DFT results

[r²SCAN+D3(BJ)] SnSiS2Te2 (space group P2_1): energy of formation = -0.35 eV per atom
[hybrid DFT (HSE06)] Nb13W3 (space group Amm2), neutral W monovacancy (VW) (next to 7 Nb and 1 W), 32-atom cell: density of states within about 0.4 eV of the Fermi level = 0.942 states/eV per atom
[BLYP] LaIr2Ga2 (space group P4/nmm), (100) facet, 8.5 Å film: calculated band gap = 0.00 eV
[SCAN] RbNaS (space group P4/nmm), (100) facet, 11.6 Å film: ionization potential = 3.83 eV
[DFT (LDA)] SrAu2AgZn2 (space group P-3m1), (11-20) facet, 6.7 Å film: work function = 3.50 eV
[hybrid DFT (HSE06)] YScCSe (space group P6_3mc), (11-20) facet, 3.6 Å film (remark: doubtful: this k-mesh is coarse for a metal): ionization potential = 4.27 eV
[HSE06+D3(BJ)] Pt5S2Se3Te5 (space group P3m1), neutral Se-on-Pt antisite (site 2 of 5), 60-atom cell: density of states within about 0.4 eV of the Fermi level = 0.211 states/eV per atom
[AM05] CuGa2Te4, slab cut parallel to the (101) plane, about 10 Å thick (on the ordered crystal's own axes): work function = 4.92 eV
[PET-OMat-S (machine-learned potential)] HfNb2WN4 (space group P-6m2): elastic constant C44 = 162.8 GPa, Poisson's ratio (Hill average) = 0.285, longitudinal speed of sound in a polycrystal = 6.817 km/s, transverse speed of sound in a polycrystal = 3.738 km/s, elastic Debye temperature = 559.5 K
[DFT (r2SCAN)] In3Al6B2C (space group C2/m): bulk modulus = 71 GPa
[DFT-PBEsol] BaSrCo3O5 (space group Imm2): density of states within about 0.4 eV of the Fermi level = 0.823 states/eV per atom, spin polarisation near the Fermi level = -64.67 %, largest spin moment on one atom = 2.234 μB, energy of mixing from Sr2Co3O5 and Ba2Co3O5 in the Immm structure = 14.01 meV/atom
[PET-OMat-S+D3(BJ) (machine-learned potential)] YSc4AlN6 (space group C2/m): volume = 11.4 Å³ per atom